[HSE06] monoclinic HfO₂, complex of substitutional S on the O site and substitutional Ta on the Hf site, in its lowest form at each charge (remark: not checked against measurements): relaxation volume (charge 0) = 2.7 Å³
[HSE06] GaN, complex of substitutional Cd on the Ga site and substitutional Cd on the Ga site, in its lowest form at each charge (remark: the spin is unsure; not checked against measurements): relaxation volume (charge +1, Fermi level at the valence band top) = 17.5 Å³, relaxation volume (charge +1, Fermi level at the conduction band bottom) = 23.6 Å³, slope of the formation energy with tensile biaxial strain in the (001) plane (charge +1, Fermi level at the valence band top) = -348 meV/%, slope of the formation energy with tensile strain under uniaxial stress along [100] (charge +1, Fermi level at the valence band top, minimum over orientations) = -154 meV/%, slope of the formation energy with tensile strain under uniaxial stress along [100] (charge +1, Fermi level at the valence band top, maximum over orientations) = -68 meV/%
[DD-r2SCAN] AlN, complex of substitutional B on the Al site and substitutional Ca on the Al site, in its lowest form at each charge (remark: not checked against measurements): relaxation volume (charge -1, Fermi level at the valence band top) = 6.5 Å³, relaxation volume (charge -1, Fermi level at the conduction band bottom) = -0.5 Å³, slope of the formation energy with tensile biaxial strain in the (001) plane (charge -1, Fermi level at the valence band top) = -357 meV/%, slope of the formation energy with tensile strain under uniaxial stress along [100] (charge -1, Fermi level at the valence band top, minimum over orientations) = -176 meV/%, slope of the formation energy with tensile strain under uniaxial stress along [100] (charge -1, Fermi level at the valence band top, maximum over orientations) = -28 meV/%
[r2SCAN] 4H-SiC in No. 186, complex of substitutional P on the C site and substitutional Sc on the Si site, in its lowest form at each charge (remark: not checked against measurements): relaxation volume (charge 0) = 20.4 Å³, slope of the formation energy with tensile biaxial strain in the (001) plane (charge 0) = -681 meV/%, slope of the formation energy with tensile strain under uniaxial stress along [100] (charge 0) = -272 meV/%
[DD-r2SCAN] GaAs, substitutional Re on the Ga site, in its lowest form at each charge: relaxation volume (charge 0) = -0.6 Å³, slope of the formation energy with tensile biaxial strain in the (001) plane (charge 0) = 3 meV/%, slope of the formation energy with tensile strain under uniaxial stress along [110] (charge 0) = 2 meV/%
[r2SCAN] Si, complex of a substitutional Au impurity and a substitutional N impurity, in its lowest form at each charge (remark: the spin is unsure): relaxation volume (charge 0) = -17.8 Å³, slope of the formation energy with tensile biaxial strain in the (001) plane (charge 0) = 136 meV/%, slope of the formation energy with tensile strain under uniaxial stress along [110] (charge 0, minimum over orientations) = 15 meV/%, slope of the formation energy with tensile strain under uniaxial stress along [110] (charge 0, maximum over orientations) = 113 meV/%
[DD-r2SCAN] β-Ga₂O₃, complex of substitutional Fe on the Ga site and substitutional Sn on the Ga site, in its lowest form at each charge (remark: not checked against measurements): relaxation volume (charge +1, Fermi level at the valence band top) = 8.0 Å³, relaxation volume (charge +1, Fermi level at the conduction band bottom) = 15.2 Å³
[r2SCAN] orthorhombic TiSi in No. 62, P on Si's site near Si on Ti's site: relaxation volume (192-site supercell) = 0.8 Å³, distance from the defect atom to the nearest Si atom = 2.40 Å, Bader charge of the P defect atom = -1.62 e
[HSE06] ordered Hf₀.₅Zr₀.₅O₂ in No. 7, complex of substitutional Y on the Zr site and substitutional Y on the Zr site, an ordered alloy, in its lowest form at each charge (remark: the pair may not be bound; not checked against measurements): relaxation volume (charge -2, Fermi level at the valence band top) = 14.0 Å³, relaxation volume (charge -2, Fermi level at the conduction band bottom) = 10.5 Å³, slope of the formation energy with tensile biaxial strain in the (001) plane (charge -2, Fermi level at the valence band top) = -228 meV/%, slope of the formation energy with tensile strain under uniaxial stress along [100] (charge -2, Fermi level at the valence band top) = -15 meV/%
[DD-r2SCAN] sinoite (Si₂N₂O), Si-site vacancy, in its lowest form at each charge (remark: not checked against measurements): relaxation volume (charge 0) = -10.7 Å³, slope of the formation energy with tensile biaxial strain in the (001) plane (charge 0) = 362 meV/%, slope of the formation energy with tensile strain under uniaxial stress along [100] (charge 0) = -1 meV/%
[r2SCAN] orthorhombic NiSi in No. 62, I bound to the Ni vacancy, I next to 5 Ni and 4 Si, one Si atom moved from its own site to a site of Ni (remark: rough, from a coarse k-mesh): relaxation volume = 20.8 Å³
[DD-r2SCAN] monoclinic ZrO₂, complex of substitutional Cl on the O site and substitutional Sr on the Zr site, in its lowest form at each charge (remark: not checked against measurements): relaxation volume (charge -1, Fermi level at the valence band top) = 14.7 Å³, relaxation volume (charge -1, Fermi level at the conduction band bottom) = 14.4 Å³, slope of the formation energy with tensile biaxial strain in the (001) plane (charge -1, Fermi level at the valence band top) = -507 meV/%, slope of the formation energy with tensile strain under uniaxial stress along [100] (charge -1, Fermi level at the valence band top) = -109 meV/%